DFT results

When the (110) surface plane of orthorhombic Hf₃MnN in Cmcm (9.3-Å-thick slab) is calculated with PBEsol, the magnetic moment is 0.2 μB per atom. When Au(Pd) in cubic PdTa₃ in Pm3̄n (1/8 substitution) is calculated with HSE06, the substitutional energy is 0.7 eV. When tetragonal MnPt₂Sc in P4/mmm is calculated with MS-B86bl, the density of electronic states g(E) within roughly 0.4 eV on either side of the Fermi level is 0.370 states/eV per atom, the near-E_F spin polarization is -66.83 % and the highest spin moment of any atom is 3.825 μ_B. When tetragonal Ga₄LaRhSi₂ in P4/mmm is calculated with SCAN (remark: doubtful: it includes the strain energy of another functional's geometry), the formation energy from the elements is -0.5 eV per atom. When Hf(Zr) (site 2 of 2) in rhombohedral MoN₂Zr in R3̄ (1/12 substitution) is calculated with r2SCAN, the density of electronic states g(E) within roughly 0.4 eV on either side of the Fermi level is 0.303 states/eV per atom. When the (001) surface plane of monoclinic B₃V in C2/m (5.5-Å-thick slab) is calculated with PET-OMat-S (machine-learned potential), the surface energy γ is 2.8 J/m^2. When V(P)[0] (site 2 of 4) in orthorhombic Al₄AsP₃ in Amm2 (32 atoms/cell) is calculated with v2-sregTM, the calculated width of the largest electronic gap close to E_F is 0.851 eV and the calculated ε(lowest unoccupied) − ε(highest occupied) is 0.000 eV. When hexagonal Mo₃RbSe₃ in P6₃/m is calculated with r2SCAN+D3(BJ)-ATM, the formation energy from the elements is -0.8 eV per atom. When the (010) surface plane of orthorhombic Al₂Ni₂Ru₃Ti₃ in Amm2 (6.2-Å-thick slab) is calculated with PBEsol, the WF is 4.6 eV. We ran PBEsol on rhombohedral Co₃Cu₄ in R3̄m and found that its bulk modulus K is 193 GPa. When rhombohedral AuCs₃Rb₂Sb₂ in R3̄m is calculated with PBEsol, the bulk modulus K is 15 GPa. We ran PBEsol0 on Se(Te) (next to 3 Sb) in trigonal BiSb₂Te₃ in P3̄m1 (1/24 substitution) (remark: doubtful) and found that its calculated width of the largest electronic gap close to E_F is 0.463 eV and its calculated ε(lowest unoccupied) − ε(highest occupied) is 0.463 eV. We ran PBEsol+DMFT on orthorhombic BrClI₁₀Mn₄ in Imm2 and found that its largest screened d-shell local moment in the paramagnetic phase is 4.426 μ_B and its instantaneous d-shell moment (maximum over sites) is 4.500 μ_B. We ran HSE06 on the (110) surface of NbFe2In in Fm-3m (8.6 Å film) (remark: doubtful: this k-mesh is coarse for a metal) and found that its WF is 4.6 eV. When the (112̄0) surface plane of rhombohedral CaSb in R3m (4.8-Å-thick slab) is calculated with HISS, the valence band maximum below the vacuum level is 4.2 eV. When tetragonal CaNiRuSi₂ in I4̄m2 is calculated with MACE-MPA-0 (machine-learned potential), the bulk modulus K is 108 GPa. We ran optB88-vdW on tetragonal zirconium monosulfide in I4₁md and found that its onset of the high-absorption region (α ≥ 10/μm) is 0.717 eV, its reflectance (589 nm) is 47.73 %, its n at 589 nm is 3.331, its extinction coefficient k at 589 nm is 2.595, its n at 193 nm is 2.600 and its extinction coefficient k at 193 nm is 2.237. We ran PBEsol on the (101̄1) surface plane of trigonal As₂Mg₂Y in P3̄m1 (13.1-Å-thick slab) and found that its density of electronic states g(E) within roughly 0.2 eV on either side of the Fermi level is 0.359 states/eV per atom. When the (010) surface plane of monoclinic Ga₂InP₂Sb in Cm (4.1-Å-thick slab) is calculated with HSE06, the conduction band minimum below the vacuum level is 3.4 eV. We ran N12-SX on Al(Ge) in trigonal GeInO₃ in P3̄1m (1/6 substitution) (remark: doubtful) and found that its calculated width of the largest electronic gap close to E_F is 1.348 eV. When Hf(Fe) in rhombohedral AlFeRu₂ in R3̄m (1/8 substitution) is calculated with r2SCAN (remark: doubtful: it includes the strain energy of another functional's geometry), the substitutional energy is -1.8 eV. We ran PBEsol+SOC on a neutral Cr vacancy in CrI3 in P-31m (24-atom cell) (remark: doubtful: the moment doesn't fit the electron count, so bands are partly filled on this k-mesh) and found that its net spin magnetisation per cell is 13.36 μ_B, its highest spin moment of any atom is 2.969 μ_B and its largest magnitude of the atomic orbital moment μ_L is 0.076 μ_B. We ran r2SCAN on the (100) surface plane of tetragonal BiBrCa₄Te₂ in I4/mmm (15.7-Å-thick slab) and found that its surface energy γ is 0.4 J/m^2. When a 2D sheet of orthorhombic SSe₃Sn₂ in Pmn2₁ (1 monolayer) is calculated with PBEsol+D3 (remark: doubtful: it includes the strain energy of another functional's geometry), the formation energy from the elements is -0.3 eV per atom. We ran PBEsol on orthorhombic Ru₂Si₄Ti₃V in Amm2 (remark: doubtful: the cell and its end members may not have kept one structure) and found that its energy of mixing ΔE_mix (reference states: Ti₂RuSi₂ and V₂RuSi₂, both in space group P4/mbm) is 4.265 meV/atom. We ran r2SCAN+rVV10 on IrCo2Ni in P-6m2 and found that its density of electronic states g(E) within roughly 0.2 eV on either side of the Fermi level is 0.778 states/eV per atom, its average Fermi velocity is 3.712 10⁵ m/s, its near-E_F spin polarization is -56.50 % and its highest spin moment of any atom is 2.049 μ_B. We ran HSE06 on the (101) surface plane of tetragonal tricalcium aluminate in I4/mmm (7.2-Å-thick slab) and found that its calculated energy gap is 4.3 eV. We ran EV93 on monoclinic GeO₈Sc₄ in C2/m and found that its calculated direct gap E_g,dir is 3.949 eV. When Sb(Se) in monoclinic Cu₂InS₂Se in Cc (1/6 substitution) is calculated with r2SCAN+rVV10, the density of electronic states g(E) within roughly 0.4 eV on either side of the Fermi level is 0.435 states/eV per atom. When tetragonal GePd₂Si in P4mm is calculated with r2SCAN, the density of electronic states g(E) within roughly 0.2 eV on either side of the Fermi level is 0.233 states/eV per atom and the average Fermi velocity is 7.748 10⁵ m/s. When tetragonal Ba₂HfS₂Se₂ in I4/mmm is calculated with r2SCAN, the volume is 29 Å3/atom. When monoclinic GeSi₅Sn₆ in Pm is calculated with HSE06, the density of electronic states g(E) within roughly 0.4 eV on either side of the Fermi level is 0.027 states/eV per atom.